Calculated properties

crystal; space group; system; method; result
Ag1 Cu1 Sr1; I-4m2, tetragonal; Pt incorporated on the Cu sublattice (Pt_Cu), substitution level 1/10; GGA-PBEsol; DOS near EF (about ±0.4 eV) 0.390 states/eV per atom
Au5 Cu4; I4/mmm, tetragonal; (001) surface plane, t_film = 5.5 Å; r²SCAN; "mean nearest-neighbour distance 2.579 Å; geometric slab thickness excluding atomic radii 3.863 Å; minimum interatomic distance 2.476 Å"